DFT results

Mn₄PtNi₅ (#12) by SevenNet-0 (machine-learned potential) → VRH shear modulus G 42.64 GPa, polycrystalline Young's modulus (Hill) 115.1 GPa, Poisson's ratio (Voigt–Reuss–Hill average) 0.349, isotropic aggregate VP 4.424 km/s, isotropic aggregate VS 2.129 km/s, Debye temperature from elastic constants 307.0 K
Ag₂Cu₂TiS₄ (#121) by PBEsol → VRH shear modulus G 26.62 GPa, polycrystalline Young's modulus (Hill) 71.35 GPa, C11 115.1 GPa, C12 47.57 GPa, C13 59.14 GPa
Hg2Cd3S3Se2 (R3m) by PET-OMat-S (machine-learned potential) → VRH shear modulus G 16.29 GPa, polycrystalline Young's modulus (Hill) 43.85 GPa, C11 74.20 GPa, C12 36.31 GPa, C13 31.50 GPa, C33 80.90 GPa
LiRuO₃ (#11) by SevenNet-0 (machine-learned potential) → VRH shear modulus G 19.81 GPa, polycrystalline Young's modulus (Hill) 54.01 GPa, Poisson's ratio (Voigt–Reuss–Hill average) 0.363, isotropic aggregate VP 4.703 km/s, isotropic aggregate VS 2.179 km/s, Debye temperature from elastic constants 315.5 K
FePd8 (I4/mmm) by SevenNet-0 (machine-learned potential) → VRH shear modulus G 42.81 GPa, polycrystalline Young's modulus (Hill) 117.8 GPa, C11 226.6 GPa, C12 93.81 GPa, C13 147.3 GPa, C33 188.5 GPa
ZrTaFe₂Ir₂Ga₂ (#115) by MACE-MPA-0 (machine-learned potential) → VRH shear modulus G 66.01 GPa, polycrystalline Young's modulus (Hill) 178.3 GPa, C11 314.3 GPa, C12 112.6 GPa, C13 176.7 GPa, C33 227.8 GPa
Na₃Cu₃Sb₂Se₂S₆ (#1) by MACE-MPA-0 (machine-learned potential) → VRH shear modulus G 10.46 GPa, polycrystalline Young's modulus (Hill) 28.66 GPa, Poisson's ratio (Voigt–Reuss–Hill average) 0.369, isotropic aggregate VP 3.745 km/s, isotropic aggregate VS 1.705 km/s, Debye temperature from elastic constants 196.7 K
VIr₄Pd₃ (#139), on the lattice of VIr4Ni3 by PET-OMat-S (machine-learned potential) → VRH shear modulus G 196.9 GPa, polycrystalline Young's modulus (Hill) 516.6 GPa, C11 642.5 GPa, C12 324.7 GPa, C13 387.9 GPa, C33 640.3 GPa